DFT results

At the PBE+D4 level, alpha-quartz silica [P3221] (-0.5% isotropic strain within the (0001) plane) (remark: doubtful: the differences between the cells may be largely numerical noise or rounding) shows a direction-averaged hole mass m_h (harmonic mean) of 3.284 m_0.

At the GGA-PBE level, Pb6SeTe5 [C2/m] (+2.4% (100) biaxial strain, out-of-plane dimension fixed) (remark: doubtful) shows a direction-averaged hole mass m_h (harmonic mean) of 0.148 m_0.

According to GGA-PBE, HfSnTe4 [I-4] (+1.2% isotropic strain within the (001) plane) has a direction-averaged hole mass m_h (harmonic mean) of 0.519 m_0, a total energy per atom referenced to zero strain of 0.124 meV/atom and an average in-plane stress (tensile positive) of 0.075 GPa.

According to r²SCAN, Y3LuSi6N8O6 [Cm] has a direction-averaged hole mass m_h (harmonic mean) of 1.512 m_0.